Formula	Symmetry	Case	Method	Remark	Result
Mo3Al	Pm-3n, cubic	rhenium atom occupying an aluminum lattice site (ReAl)	DFT (r2SCAN)	not checked against measurements	Re impurity formation energy, referenced to bulk Re and bulk Al 1.66 eV
OsAl	Pm-3m, cubic	calcium atom occupying an osmium lattice site (CaOs), chemical potentials bounded by the elemental phases or spontaneous vacancy formation, competing compounds not considered	PBEsol on r2SCAN geometries	not checked against measurements	dissolution energy of Ca from bulk Ca (Os-rich) 2.16 eV; dissolution energy of Ca from bulk Ca (Al-rich) 1.46 eV
Ti2AlN	P63/mmc, hexagonal	manganese atom occupying an aluminum lattice site (MnAl)	PBEsol on r2SCAN geometries	not checked against measurements	Mn impurity formation energy, referenced to bulk Mn and bulk Al 1.47 eV
cobalt disilicide (CoSi2)	Fm-3m, cubic	palladium interstitial (Pd(i))	RPBE on r2SCAN geometries	not checked against measurements; it pushes an atom of Co off its site	Pd defect formation energy (reference: elemental bulk Pd) -0.01 eV
niobium(IV) carbide (NbC)	Fm-3m, cubic	F bound to the Nb vacancy, F at Nb vacancy, 5 Nb and 7 C neighbours, host C displaced off lattice sites, vacancy formation included, F from HF releasing H2, elemental Nb reference	RPBE on rescaled r2SCAN geometries	not checked against measurements; the defect's cell may have distorted, which slightly raises its energy	dissolution energy neglecting zero-point vibrations 5.23 eV; ZPE-corrected solution energy (ZPE from r2SCAN) 5.17 eV
extra Rh atom in amorphous SiO2 with one OH group per six Si	-	q = +1, midgap Fermi level, mean over the most stable site in each supercell	DD-PBE0 on r2SCAN geometries	not checked against measurements; the glass is a bond-switching model	formation energy with μ_Rh set to the energy of an isolated Rh atom -2.55 eV
ZrB2	P6/mmm	interstitial Ta	DFT (r2SCAN)	not checked against measurements; may not be converged with the cell's size	Ta defect formation energy (reference: elemental bulk Ta) 13.09 eV
MoN	Pnma	Sc on Mo's site	DFT (r2SCAN)	not checked against measurements; the perfect host can distort, which makes this less sure	Sc impurity formation energy, referenced to bulk Sc and bulk Mo -2.52 eV
TaC	Fm-3m	Ir on C's site, rich limits set by the pure elements or spontaneous vacancies, ignoring other compounds	PBEsol on r2SCAN geometries	not checked against measurements	dissolution energy of Ir from bulk Ir (Ta-rich) 4.61 eV; dissolution energy of Ir from bulk Ir (C-rich) 5.04 eV
hafnium diboride (HfB2)	P6/mmm, hexagonal	rhodium atom occupying a boron lattice site (RhB), chemical potentials bounded by the elemental phases or spontaneous vacancy formation, competing compounds not considered	RPBE on r2SCAN geometries	not checked against measurements; may not be converged with the cell's size	dissolution energy of Rh from bulk Rh (Hf-rich) 2.73 eV; dissolution energy of Rh from bulk Rh (B-rich) 4.20 eV
niobium(III) nitride (NbN)	P-6m2, hexagonal	chromium interstitial (Cr(i))	DFT (r2SCAN)	not checked against measurements	Cr defect formation energy (reference: elemental bulk Cr) 7.82 eV
W2C	P-31m	N trapped at a vacancy of W, N next to 5 W and 2 C, including the vacancy's formation, N taken from NH3 with release of H2, removed W referred to the pure element	RPBE on rescaled r2SCAN geometries	not checked against measurements	dissolution energy neglecting zero-point vibrations 2.66 eV; ZPE-corrected solution energy (ZPE from r2SCAN) 2.26 eV
an extra Mo atom in hydrogenated amorphous silicon nitride (SiN:H) with 20% H	-	charge 0, mean over cells' lowest sites	r2SCAN+rVV10 on r2SCAN geometries	not checked against measurements; the glass is a bond-switching model; the glass settled further in some cells	solution energy with respect to elemental bulk Mo 2.35 eV; formation energy with μ_Mo set to the energy of an isolated Mo atom -3.64 eV
titanium monosilicide (TiSi)	Pnma, orthorhombic	silver atom occupying a titanium lattice site (AgTi)	DFT (r2SCAN)	not checked against measurements	Ag impurity formation energy, referenced to bulk Ag and bulk Ti 3.60 eV
VN	P-6m2	Fe on N's site	optB86b-vdW on r2SCAN geometries	not checked against measurements	Fe impurity formation energy, referenced to bulk Fe and N2 7.81 eV
NbB2	P6/mmm	Au on Nb's site	DFT (r2SCAN)	not checked against measurements; the ideal crystal is unstable in this method	Au impurity formation energy, referenced to bulk Au and bulk Nb 5.51 eV
Y interstitial in a-Ta50Si20N30	-	initially placed in the largest voids and relaxed, averaged over sites	DFT (r2SCAN)	not checked against measurements; a learned potential made the glass; an estimate, as the glass settled further at some sites	solution energy with respect to elemental bulk Y -0.49 eV
aluminium (Al)	Fm-3m, cubic	substitutional nickel atom (NiAl)	RPBE on r2SCAN geometries	not checked against measurements	Ni defect formation energy (reference: elemental bulk Ni) -0.88 eV
TiAlN2	I41/amd	I trapped at a vacancy of Ti, I next to 6 N and 3 Ti, one Al atom moved from its own site to a site of Ti, including the vacancy's formation, I taken from I2 gas, removed Ti referred to the pure element	PBEsol on rescaled r2SCAN geometries	not checked against measurements	dissolution energy neglecting zero-point vibrations 11.73 eV; ZPE-corrected solution energy (ZPE from r2SCAN) 11.76 eV
one extra Co atom in a BPSG network with three B and two P to every 14 Si	-	net charge 0, mean of per-cell minimum-energy sites	PBEsol on r2SCAN geometries	not checked against measurements; the glass is a bond-switching model	solution energy with respect to elemental bulk Co 3.19 eV; formation energy with μ_Co set to the energy of an isolated Co atom -2.63 eV
zirconium disilicide (ZrSi2)	Cmcm, orthorhombic	chromium atom occupying a silicon lattice site (CrSi), most favorable crystallographically distinct site, rich conditions limited only by the pure elements or spontaneous vacancies, no other intermetallics or compounds included	PBEsol on r2SCAN geometries	not checked against measurements	dissolution energy of Cr from bulk Cr (Zr-rich) 0.74 eV; dissolution energy of Cr from bulk Cr (Si-rich) 1.88 eV
Zr interstitial in a-TaB2	-	initially placed in the largest voids and relaxed, averaged over sites	RPBE on r2SCAN geometries	not checked against measurements; a learned potential made the glass	solution energy with respect to elemental bulk Zr -0.60 eV
moly disilicide (MoSi2)	I4/mmm, tetragonal	bismuth atom occupying a molybdenum lattice site (BiMo), chemical potentials bounded by the elemental phases or spontaneous vacancy formation, competing compounds not considered	DFT (r2SCAN)	not checked against measurements; may not be converged with the cell's size	dissolution energy of Bi from bulk Bi (Mo-rich) 8.61 eV; dissolution energy of Bi from bulk Bi (Si-rich) 7.20 eV
IrSi	Pnma	Ca on Si's site, rich limits set by the pure elements or spontaneous vacancies, ignoring other compounds	RPBE on r2SCAN geometries	not checked against measurements; may not be converged with the cell's size	dissolution energy of Ca from bulk Ca (Ir-rich) 1.43 eV; dissolution energy of Ca from bulk Ca (Si-rich) 2.75 eV
niobium subnitride (Nb2N)	P-31m, trigonal	calcium atom occupying a niobium lattice site (CaNb)	optB86b-vdW on r2SCAN geometries	not checked against measurements	Ca impurity formation energy, referenced to bulk Ca and bulk Nb 1.44 eV
tantalum disilicide (TaSi2)	P6222, hexagonal	hafnium atom occupying a tantalum lattice site (HfTa), chemical potentials bounded by the elemental phases or spontaneous vacancy formation, competing compounds not considered	PBEsol on r2SCAN geometries	not checked against measurements	dissolution energy of Hf from bulk Hf (Ta-rich) -0.11 eV; dissolution energy of Hf from bulk Hf (Si-rich) -1.86 eV
Mo2C	Pbcn	Pt on Mo's site	optB86b-vdW on r2SCAN geometries	not checked against measurements	Pt impurity formation energy, referenced to bulk Pt and bulk Mo 1.59 eV
ruthenium oxide (RuO2)	P42/mnm, tetragonal	carbon interstitial (C(i)), preferred site, C from CH4 with H2 evolution	r2SCAN+rVV10 on rescaled r2SCAN geometries	not checked against measurements; run without spin, though r2SCAN would give the crystal moments	dissolution energy neglecting zero-point vibrations 3.88 eV; ZPE-corrected solution energy (ZPE from r2SCAN) 3.38 eV
single Sc atom inserted into an amorphous SiN:H network with 20 at.% H	-	q = +1, midgap Fermi level, mean over the most stable site in each supercell	HSE06 on r2SCAN geometries	not checked against measurements; the glass is a bond-switching model; the guest binds to a flaw of the glass in some cells	formation energy with μ_Sc set to the energy of an isolated Sc atom -5.44 eV
ScAl	Pm-3m, cubic	chromium atom occupying an aluminum lattice site (CrAl), chemical potentials bounded by the elemental phases or spontaneous vacancy formation, competing compounds not considered	optB86b-vdW on r2SCAN geometries	not checked against measurements	dissolution energy of Cr from bulk Cr (Sc-rich) 0.26 eV; dissolution energy of Cr from bulk Cr (Al-rich) 1.21 eV
Ru interstitial in a-Ge2As3Se5	-	q = -1, midgap Fermi level, mean over the most stable site in each supercell	r2SCAN+rVV10 on r2SCAN geometries	not checked against measurements; a learned potential made the glass; the guest binds to a flaw of the glass in some cells; the glass settled further in some cells	solution energy with respect to elemental bulk Ru 0.24 eV; formation energy with μ_Ru set to the energy of an isolated Ru atom -6.43 eV
Rh interstitial in a-La2O3	-	q = +1, midgap Fermi level, mean over the most stable site in each supercell	HSE06 on r2SCAN geometries	not checked against measurements; a learned potential made the glass; the glass settled further in some cells	formation energy with μ_Rh set to the energy of an isolated Rh atom -3.83 eV